Simulation summary

The (100) surface of VRuNiGa (space group #119) (slab thickness = 5.7 Å) was studied in MACE-MPA-0 (machine-learned potential), where its surface formation energy equals 2.00 J m-2. Within r2SCAN, the (101̄0) surface of Hf₆PtSe₂ (space group #189) (slab thickness = 6.4 Å) is found to have a surface formation energy of 1.27 J m-2. Within r2SCAN+SOC, the (101) surface of HfTa₅Mo₄ (space group #123) (slab thickness = 9.5 Å) (remark: doubtful: it includes the strain energy of another functional's geometry) is found to have a surface formation energy of 3.03 J m-2. The (001) surface of BaSnF₆ (space group #225) (slab thickness = 4.5 Å) was studied in PET-MAD-S 1.6 (machine-learned potential), where its surface formation energy equals 0.29 J m-2.